First-principles data

| Crystal | Symmetry | Case | Theory | Density of states within about 0.4 eV of the Fermi energy [states/eV per atom] |
|---|---|---|---|---|
| Ga2Cu2ScMg | P-3m1 | neutral Ga on the Sc site (Ga(Sc)), 36-atom cell | LDA | 0.378 |
| Pd4Pt5IrSi5 | C2 | close pair | r2SCAN | 0.314 |